With GGA-PBEsol, we obtain for BaSb2 [P2_1/m] a length of lattice vector a of 5.189 Å, a b of 4.393 Å, a lattice constant c of 9.151 Å, a D_calc of 6.192 g/cc, a mean nearest-neighbour (NN) spacing of 3.114 Å and a β (conventional cell) of 101.7 degrees.

With GGA-PBE, we obtain for BiCuO2 [R-3m] (remark: doubtful) a DOS within ~0.2 eV of EF of 0.129 states/eV per atom.

Calculations on CoPt [Pm-3m] with GGA-PBEsol (remark: doubtful: the cell is unstable against strain in DFT) yield an elastic stiffness c11 of 128.3 GPa, an elastic stiffness c12 of 298.4 GPa and an elastic stiffness c44 of 144.2 GPa.

Calculations on Pb2Si [Imm2] (at 4 GPa) with GGA-PBEsol yield a mean atomic volume of 30.4 A^3/atom.